DFT results

Q: What does DFT (r2SCAN) give for diamond-cubic Ge (111) (9.8 Å slab, dangling bonds saturated with H) (remark: doubtful: it includes the strain energy of another functional's geometry)?
A: The surface energy relative to the bulk and H2 molecules is 0.312 J/m².

Q: What does DFT (PBE) give for BC8 Si (110) (7.1 Å slab, dangling bonds saturated with H)?
A: The surface energy relative to the bulk and H2 molecules is 0.094 J/m².

Q: What does DFT (PBE) give for ordered Si0.5Ge0.5 (10-10) (space group R-3m, rhombohedral) (6.9 Å slab, dangling bonds saturated with H)?
A: The surface energy relative to the bulk and H2 molecules is 0.343 J/m².